crystal; space group; case; method; heat of solution of Be on C's site [eV]; heat of solution of Be on C's site at saturation [eV]; change of volume by one atom of Be on C's site [Å³]
Nb4AlC3; P63/mmc; dilute Be solute; r²SCAN; 0.67; 0.94; 2.5